Calculated properties

* amorphous In-Ga-Zn oxide (In:Ga:Zn = 10:1:1), O atom (neighbours Ga at 1.87 Å (which has 4 O), In at 2.09 Å (5 O), In at 2.10 Å (4 O); 2.35 Å from the defect) at an O vacancy (charge 0; the missing O was bonded to 3 In; nearest metals In at 1.7 Å, In at 2.1 Å, In at 2.1 Å, In at 3.1 Å and In at 3.6 Å), 1 eV broadening, energy scale calibrated to ZnO's measured peak: r2SCAN with half a core hole (remark: not checked against measurements; a learned potential made the glass) cross section at the 1st of 2 maxima in the O K-edge NEXAFS spectrum 1.22 Mb, oxygen K-edge photoabsorption cross section at peak 2 of 2 0.67 Mb
* N vacancy near the interface of Si₃N₄ on polar GaN surfaces, interface 1 between GaN (Ga face, (0001)) and amorphous Si₃N₄, 3.4 Å into the Si₃N₄, 3 Si nearest neighbours, E_F at VBM (GaN), with respect to N₂ molecules: r²SCAN (remark: one site in one model; not checked against measurements) formation energy of the defect with charge q = +1 3.43 eV, formation energy of the defect with charge q = 0 5.54 eV, formation energy of the defect with charge q = -1 8.17 eV
* dissociation step *Al(C₂H₅)₂ → *Al(C₂H₅) + *C₂H₅ on the (110) facet of IrAl terminated by both Al and Ir: r2SCAN+rVV10//rev-vdW-DF2 (remark: the same calculation in rev-vdW-DF2 missed its lab check) activation energy from the adsorbed reactant 0.45 eV
* atomic N adsorbed on α-cristobalite SiO2(101) with 2.4 OSiMe3 and 2.4 OH per nm², surface concentration 0.61E14 cm-2: r2SCAN+rVV10 (remark: one of several forms of this termination; at best metastable, as a reacted form is lower in r2SCAN+rVV10) Bader charge on the adsorbate (net, positive for electron loss) -0.01 e, adsorption-induced change in vacuum level, ΔE_vac 0.00 eV, absolute value of the Hirshfeld magnetic moment on the adsorbate 2.84 μ_B
* free pair of neutral fluorine and argon atoms, lowest electronic state found, relative to the separated-atom limit: scalar-relativistic PBE0 (remark: not checked against measurements) interaction energy at a separation of 2.4 Å -0.003 eV
* nitrogen-on-oxygen substitutional defect in amorphous indium-gallium-zinc oxide (In:Ga:Zn molar ratio of 3:1:1), O site, defect-free cell: d(O–Ga) = 1.86 Å, d(O–Zn) = 2.06 Å, d(O–In) = 2.34, 2.48 Å: r²SCAN (remark: a learned potential made the glass; not checked against measurements, and a related check on crystals missed; one site in one model) reaction energy for filling the oxygen vacancy with ½N₂ (charge state 0 → -1, Fermi level at the CBM, negative if favorable) 0.72 eV, reaction energy for filling the oxygen vacancy with ½N₂ (charge state +2 → -1, Fermi level at the CBM, negative if favorable) 2.73 eV
* zinc-blende gallium phosphide, Al dopant on a Ga site, with 1 × 10²⁰ cm⁻³ of charge-neutral defects: PBEsol (partly with r2SCAN force constants) + T-matrix and Boltzmann transport (remark: the same calculation in r2SCAN missed its lab check) average inverse phonon lifetime due to defects at 0.5 THz 0.0042 ns⁻¹, average inverse phonon lifetime due to defects at 1 THz 0.072 ns⁻¹, average inverse phonon lifetime due to defects at 1.5 THz 0.41 ns⁻¹, average inverse phonon lifetime due to defects at 2 THz 1.7 ns⁻¹, average inverse phonon lifetime due to defects at 3 THz 23 ns⁻¹
* amorphous In-Ga-Zn-O (In:Ga:Zn = 2:1:1), O atom (bonded to 1 In, 1 Ga and 1 Zn; 1.89 Å from the defect) at interstitial H (charge +1; as a hydroxyl; nearest metals In at 2.5 Å, Ga at 2.7 Å, In at 2.7 Å, In at 2.8 Å and In at 3.1 Å): HSE06 on r2SCAN geometries (remark: such values missed their lab check; a learned potential made the glass) oxygen-17 quadrupolar coupling C_Q 3.90 MHz
* Zn(hfac) adsorbed on Ru(0001), hfac: hexafluoroacetylacetonate: rev-vdW-DF2 (remark: some starts fell apart, so it may be short-lived) minimum adsorbate–surface Zn–Ru distance 2.51 Å, minimum adsorbate–surface O–Ru distance 2.12 Å, minimum adsorbate–surface C–Ru distance 2.18 Å, max. Zn-O bond length (adsorbate) 2.14 Å, max. O-C bond length (adsorbate) 1.40 Å, max. C-C bond length (adsorbate) 1.53 Å
* w-ZnO:Mg with Mg at 16.7% of cation sites, (0001) film, 0% epitaxial strain, one Zn₄₀Mg₈O₄₈ SQS supercell: GGA-PBEsol (remark: not checked against measurements) a-axis lattice constant 3.236 Å, c lattice parameter 5.198 Å
* otherwise H-saturated Si(001)(2×1), reaction H2S(g) → SH* + H* (dissociative adsorption) at the two atoms of one dimer (bare Si and bare Si), surface supercell of 2.36 nm²: HSE06-D3(BJ)//r2SCAN+rVV10 with a ωB97M-V cluster correction (remark: not checked against measurements) adsorption energy before reaction (negative if bound) -0.77 eV, reaction energy with the separated reactants as the zero of energy, to the product -2.80 eV
* TiN(111), with a full layer of O in the places of the next N, and H on one O in three, N atom (in C6H20N3Sn, which has no bond to the surface; bonded to 2 C and Sn) of reacted Sn(NMe2)4 (split into C6H20N3Sn (with H2 from the slab, with no bond to the surface) and C2H7N (with H from the slab, with no bond to the surface)), coverage 1.08 per nm²: RPBE ΔSCF on r2SCAN+rVV10 geometries (remark: not checked against measurements; an idealized termination; other products may be lower; the hole is probably overscreened in this small cell; a charge-transfer final state, so the main line may lie higher) work-function-corrected N 1s binding energy shift (adsorbate-free surface Φ added) from N bonded to 2 C and Sn in tetrakis(dimethylamido)tin(IV) vapour -1.32 eV
* initially bare NiAl(110), after adsorbing 26.0 F per nm², removal of one surface atom as NiF2(g), 0.92 nm² cell: rev-vdW-DF2//r2SCAN+rVV10 (remark: not checked against measurements; a rebuilt layer, which a real surface needn't reach; an upper bound) energy required for removal at the least strongly held site found, any ligands being taken from the surface 6.83 eV
* amorphous In-Ga-Zn-O (In:Ga:Zn = 2:1:3), Zn atom (neighbours O at 1.95, 1.98, 2.01 and 2.06 Å; H at 1.88 Å; nearest metal Zn at 2.87 Å; 1.88 Å from the defect) at interstitial H (charge 0; as H on metal; nearest metals Zn at 1.8 Å, Zn at 1.9 Å, Zn at 2.6 Å, Ga at 2.6 Å and Zn at 3.0 Å): LAK on r2SCAN geometries (remark: a learned potential made the glass; the structure isn't a minimum in HSE06; the isotropic part lacks core polarization; this form is never the stable one in HSE06) isotropic value of the ⁶⁷Zn hyperfine A tensor -34.1 MHz, principal value of A(⁶⁷Zn) with the smallest magnitude -21.9 MHz, principal ⁶⁷Zn hyperfine coupling constant of intermediate magnitude -36.7 MHz, ⁶⁷Zn hyperfine coupling A_zz (largest-magnitude principal value) -43.7 MHz
* W(NtBu)2(NMe2)2 adsorbed on bare Mo(110), adsorbed as the whole molecule, 0.65 per square nanometre: r2SCAN+rVV10 (remark: partly dissociated, with a bond stretched by over 18%; at best metastable, as a reacted form is lower in r2SCAN+rVV10) surface deformation energy 0.75 eV, E(adsorbate in adsorbed geometry) − E(relaxed free adsorbate) 6.68 eV, interaction energy between the distorted adsorbate and distorted surface -12.12 eV, nonlocal dispersion contribution to the adsorption energy -1.71 eV
* β-phase Si₃N₄(0001) at coverages of 6.0 NH₂ nm⁻² and 6.0 NH nm⁻², reaction N-SiH2I* + NH2 → N-SiHI* + NH3 (hydrogen abstraction by a radical; following N-H* + SiH2I2 → N-SiH2I* + HI; the grafted Si is bonded to one NH of the surface), simulation cell of area 1.50 nm²: RPBE//r2SCAN+rVV10 (remark: not checked against measurements) energy of reaction ΔE_r (reactants and products both separated) -1.08 eV, ΔE (separated reactants → adsorbed products, before desorption) -1.06 eV, energy cost of releasing the product molecule from the surface into the gas phase -0.02 eV
* HfO₂ in the orthorhombic Pbcn structure, 0% biaxial strain relative to the polar phase's (001) plane, lowest-energy orientation for this phase: r2SCAN+rVV10 (remark: not checked against measurements) energy relative to the polar orthorhombic Pca2_1 film 83.0 meV per formula unit
* HfSi (Pnma), (011) surface, outer planes as cut: Si2/Hf2/Hf2/Si2 at depths of 0.0/0.8/1.6/2.4 Å, axes: 6.9 × 3.8 × 5.2 Å: rev-vdW-DF2 (remark: not checked against measurements) E_surf 2.15 J/m²
* Al₇BN₈ (Cm), Zr dopant on an Al site, ordered compound, not a random alloy, Wyckoff site 4b, 4 × N at d_avg = 1.90 Å: r2SCAN with HSE06 band edges (remark: less sure for a partly filled d or f shell; the host's gap may be too narrow; this method missed its lab check) ε(+1/0) − E_v 3.75 eV, E_c − ε(+1/0) 1.33 eV, ε(0/-1) − E_v 4.28 eV, E_c − ε(0/-1) 0.81 eV
* W(110) bearing 3.5 terrace Cl per nm², etch step *WCl3 + *Cl → WCl4(g) (the W is an adatom, and takes Cl from the terrace), cell area 1.13 nm²: rev-vdW-DF2//r2SCAN+rVV10 (remark: not checked against measurements; a higher saddle may lie on the way) forward activation energy 0.56 eV
* fourth transition state in the aqueous cleavage of the Sn-O bond of Sn(CH3)(OH)2-OSn(OH)2CH3 (a cluster model of a tin-oxo resist) by two HF, 3 further explicit waters, etchant at 1 mol/L, its parts already together, a path on which the metal first binds the new group; at this point: 3 H transfers: B3LYP-D4/C-PCM internuclear distance of the scissile Sn–O bond to the leaving group 2.016 Å, imag. freq. (abs. value) 409 cm^-1
* amorphous InGaZnO4 (cooled at 3 K/ps), O atom (neighbours Ga at 1.82 Å (which has 4 O), In at 2.02 Å (4 O), Zn at 2.02 Å (5 O); 2.89 Å from the defect) at interstitial H (charge -1; as H on metal; nearest metals Zn at 1.6 Å, In at 1.8 Å, In at 3.4 Å, In at 3.4 Å and Zn at 3.4 Å): LAK ΔSCF on r2SCAN geometries (remark: not checked against measurements; a learned potential made the glass; usually not the lowest form at this charge; includes a lasting rearrangement of the glass; without the cell's charged background, about 0.2 eV higher per unit of positive charge) core-electron binding energy shift ΔCEBE of O 1s from the O mean in the defect-free film -0.60 eV
* non-polar orthorhombic (Pbcn) HfO2 with Co on 6.25% of the cation sites and compensating vacancies on 3.12% of the O sites, stress-free, one quasi-random Hf30Co2O62 cell: r2SCAN+rVV10 volume per cation 36.29 Å3, total spin magnetic moment per cell, from a ferromagnetic starting configuration 6 μ_B
* gaseous PdBr: PBE0-D3(BJ) Pd-Br bond length (central atom to ligand) 2.358 Å, q(Pd) of the central atom, IAO 0.47 e, atoms-in-molecules (AIM) charge of the central Pd atom 0.43 e
* zinc-blende silicon carbide, Na interstitial, under the most favourable growth conditions for the dopant, Δμ_Na = 0 eV relative to the elemental phase: r2SCAN with HSE06 band edges (remark: a lower state may be missing; not checked against measurements) formation energy (charge +1, Fermi level at VBM) 5.21 eV, formation energy (E_F = E_g/2) 6.32 eV
* free pair of neutral titanium and antimony atoms, lowest electronic state found, relative to the separated-atom limit: scalar-relativistic MP2 (remark: not checked against measurements) interaction energy at a separation of 0.7 Å 611.2 eV, interaction energy at a separation of 0.8 Å 379.7 eV, interaction energy at a separation of 0.9 Å 248.7 eV, interaction energy at a separation of 1 Å 167.1 eV, interaction energy at a separation of 1.1 Å 112.4 eV, interaction energy at a separation of 1.2 Å 74.90 eV
* an isolated pair of neutral Rh and I atoms, lowest electronic state found, positive if the I end is positive: scalar-relativistic r2SCAN dipole moment at a separation of 1.4 Å -0.33 D, dipole moment at a separation of 1.5 Å -0.65 D, dipole moment at a separation of 1.6 Å -0.85 D, dipole moment at a separation of 1.8 Å -1.13 D, dipole moment at a separation of 2 Å -1.56 D, dipole moment at a separation of 2.2 Å -2.83 D
* Mg_Ti at the 180° (100) domain wall in tetragonal PbTiO₃, epitaxially strained to SrTiO₃ (a and b fixed), charge state q = -2, defect at fractional coordinates (0.5, 0.5, 0.5) of the non-polar parent cell, one defect per 65 Å² of wall, planar wall motion: PBEsol on r2SCAN+rVV10 geometries (remark: not checked against measurements; uncorrected for its images' field, which can attract the wall) E_b (wall step through the defect, easier direction) 0.178 eV, energy barrier for the domain wall to step through the defect in the harder direction 0.178 eV, overall energy barrier for the domain wall to pass the defect, easier direction 0.487 eV, overall barrier to wall passage through the defect, higher-barrier direction 0.487 eV
* amorphous In-Ga-Zn-O (In:Ga:Zn = 3:1:2), O vacancy (charge +1; the missing O was bonded to 1 In, 1 Ga and 2 Zn; nearest metals Ga at 1.9 Å, Zn at 2.0 Å, Zn at 2.4 Å, In at 2.6 Å and In at 3.4 Å): r²SCAN (remark: not checked against measurements; a learned potential made the glass; this form is never the stable one in HSE06) square root of the second central moment of the full EPR spectrum due to In, Ga and H hyperfine interactions 36.4 mT, standard deviation σ of the entire In, Ga and H hyperfine pattern in ESR after removing the nucleus with the largest contribution 10.0 mT, spin participation ratio (as a fraction of a cell of about 170 atoms) 0.056
* the gas-phase reaction NHCHCHNH → NHCHCHN + H: PBE0-D3(BJ) ΔH_r(T = 298 K) 369.4 kJ mol⁻¹, entropy of reaction at 298 K and 1 bar 126 J/(mol K)
* Ru₂Al₃ (I4/mmm), one F atom captured by the Ru monovacancy, F coordinated by 5 Al: r²SCAN energy quantum of the softest of the three localised fluorine vibrations with the host held fixed 16 meV, F LVM energy (middle of 3 modes, fixed host) 16 meV, highest of the three localised-mode energies of fluorine (frozen host) 50 meV
* the reaction Ta(CH3O)(NH)* → Ta(CH3O)N* + H* on N-terminated ε-TaN(10-11): rev-vdW-DF2 (remark: this method puts whole depositions too far uphill) reaction energy at infinite separation of the adsorbed species -0.72 eV